DFT results

Zn4RuSc (space group F-43m) by r2SCAN meta-GGA => permittivity at 633 nm (ε1) 34, permittivity at 633 nm (ε2) 16
TaMnBa2O6 (space group I4/mmm) by r2SCAN+U => nearest neighbours (Mn–O) 1.95 Å, nearest neighbours (Ta–O) 1.97 Å, nearest neighbours (Ba–O) 2.80 Å